DFT results

| Formula | Space group | Case | Theory | Result |
|---|---|---|---|---|
| CoBC | P-6m2 | under 6 GPa | WC | electronic DOS in a window of about ±0.2 eV centered on the Fermi energy 0.995 states/eV per atom; mean Fermi velocity ⟨vF⟩ 1.993 10⁵ m/s; spin polarisation in the vicinity of the Fermi level -85.09 %; maximum local spin moment 1.508 Bohr magnetons |
| MgSiSb2 | R3m | - | GGA-PBEsol | electronic DOS in a window of about ±0.2 eV centered on the Fermi energy 0.357 states/eV per atom; mean Fermi velocity ⟨vF⟩ 3.669 10⁵ m/s |
| ZrWZn6 | P4/mmm | - | LDA | electronic DOS in a window of about ±0.2 eV centered on the Fermi energy 0.299 states/eV per atom |
| LaPbAlNbO6 | F-43m | (001) plane strained biaxially by -1.5% | r2SCAN+rVV10 | electronic DOS in a window of about ±0.2 eV centered on the Fermi energy 0.507 states/eV per atom |
| Co3NiCu3Hg | P-6m2 | same cell size and shape as Co3NiCu3Zn | LDA (VWN) | electronic DOS in a window of about ±0.2 eV centered on the Fermi energy 0.892 states/eV per atom; spin polarisation in the vicinity of the Fermi level -58.13 %; maximum local spin moment 1.392 Bohr magnetons |
| TaVN2 | P4/mmm | - | GGA-PBEsol | electronic DOS in a window of about ±0.2 eV centered on the Fermi energy 0.700 states/eV per atom; mean Fermi velocity ⟨vF⟩ 5.074 10⁵ m/s; spin polarisation in the vicinity of the Fermi level 21.92 %; maximum local spin moment 0.639 Bohr magnetons |
| HgSiBi2 | P3m1 | - | LDA (VWN) | electronic DOS in a window of about ±0.2 eV centered on the Fermi energy 0.518 states/eV per atom; mean Fermi velocity ⟨vF⟩ 4.598 10⁵ m/s |
| AlW2Mo3 | Pm | (100)-plane biaxial strain: +2%, cell clamped out of plane | GGA-PBEsol | electronic DOS in a window of about ±0.2 eV centered on the Fermi energy 0.569 states/eV per atom; energy relative to the unstrained structure 21.31 meV/atom; average in-plane normal stress (+ tensile, − compressive) 10.89 GPa |